First-principles data

Formula  Space group  System  Theory  Lowest optical phonon at the zone centre (negative if imaginary) [cm⁻¹]
PdAu₇  Fm-3m, cubic  -  EAM (force field)  51.72
InBi  P6₃mc, hexagonal  -  DFT-PBE  17.59
Pd2AgRu  Fm-3m  -  PET-OMat-S (machine-learned potential)  123.2
ordered CuCl₀.₇₅Br₀.₂₅  P3m1, trigonal  -  GFN1-xTB (tight binding)  32.69
CoRh  P3m1, trigonal  -  MACE-MPA-0 (machine-learned potential)  67.11
Sc₃TaO₇  C222₁, orthorhombic  -  MACE-MPA-0 (machine-learned potential)  -87.00
TaNbAs₂P₂  Cm, monoclinic  -  SevenNet-0 (machine-learned potential)  52.49
ordered Cd₀.₅Zn₀.₅O  P-4m2, tetragonal  -  PW91  97.10
Cd₅HgS₆  P3m1, trigonal  on the lattice of Cd5HgSe6  PET-OMat-S (machine-learned potential)  22.86
Al₃As₂Sb  Imm2, orthorhombic  +2.4% uniaxial strain along [100], other dimensions held  DFT-PBEsol  74.08
In3GaAs4  R3m  -0.8% biaxial strain in the (0001) plane  DFT-r2SCAN  37.44
Mg₂CdZnO₄  P4/mmm, tetragonal  at 12 GPa  DFT-PBEsol  111.6
high quartz (SiO₂)  -  -  DFT-PBEsol  -66.78
Bi₂Se₃  -  freestanding sheet  DFT-PBEsol  40.75
BaYAu₂O₅  P4/mmm, tetragonal  -  MACE-MPA-0 (machine-learned potential)  34.55
Ni₂CN  P4/mmm, tetragonal  -  PET-OMat-S (machine-learned potential)  -292.9